First-principles data

trigonal Si4Ge3C (space group P3m1) | GFN1-xTB (tight binding) (remark: doubtful: the cell and its end members may not have kept one structure) | energy of mixing from SiC and SiGe in the P63mc structure: 171.3 meV/atom
trigonal Si2GeC (space group P3m1) | PBE (remark: doubtful: it includes the strain energy of another functional's geometry) | energy of mixing from SiC and SiGe in the P63mc structure: 479.5 meV/atom
Si4GeC3 (space group P3m1) | GFN1-xTB (tight binding) (remark: doubtful: the cell and its end members may not have kept one structure) | energy of mixing from SiC and SiGe in the P63mc structure: 177.7 meV/atom